DFT results

At the r²SCAN level, Cu and Si on each other's sites in Zr2CuSi4 in Cmcm (charge: 0) shows a formation energy of a close antisite pair of 0.87 eV.
According to r²SCAN, Ge and Ni on each other's sites in YNiGe3 in Cmmm (charge: 0) has a formation energy of a close antisite pair of 1.72 eV.
According to r²SCAN, C and N on each other's sites in Al5C3N in P63/mmc (charge: 0) has a formation energy of a close antisite pair of -0.05 eV.
According to r²SCAN, a single B ↔ Ir site swap in tetragonal YIr4B4 in P42/n, no. 86 (charge: 0) has a formation energy of a close antisite pair of 4.16 eV.
According to r²SCAN, a single Ir ↔ Si site swap in monoclinic Ca2Ir2Si in C2/c, no. 15 (charge: 0) has a formation energy of a close antisite pair of 2.38 eV.
According to r²SCAN, Nb and Zn on each other's sites in Ba3ZnNb2O9 in P-3m1 (charge: 0) has a formation energy of a close antisite pair of 1.20 eV.
At the r²SCAN level, a single Ca ↔ Sr site swap in tetragonal Sr4CaMn2O6S2 in P-4m2, no. 115 (charge: 0) shows a formation energy of a close antisite pair of 0.23 eV.
According to r²SCAN, Al and Cu on each other's sites in LaCuAl3 in I4mm (charge: 0) has a formation energy of a close antisite pair of 0.21 eV.
According to r2SCAN+rVV10, a single Mo ↔ W site swap in hexagonal WMoS4 in P-6m2, no. 187 (charge: 0) has a formation energy of a close antisite pair of -0.04 eV.
According to r²SCAN, a single Ca ↔ Hf site swap in rhombohedral Ca2Hf7O16 in R-3, no. 148 (charge: 0) has a formation energy of a close antisite pair of 1.73 eV.
According to r²SCAN, a single B ↔ Ca site swap in monoclinic Ca2B6O11 in P21/c, no. 14 (charge: 0) (remark: ends as another defect, in which an exchanged atom lies far from the site that it was given) has a formation energy of a close antisite pair of 4.50 eV.
According to r²SCAN, a single Ge ↔ Y site swap in orthorhombic Y5Ge4 in Cmce, no. 64 (charge: 0) (remark: ends as another defect, in which an exchanged atom lies far from the site that it was given) has a formation energy of a close antisite pair of 4.78 eV.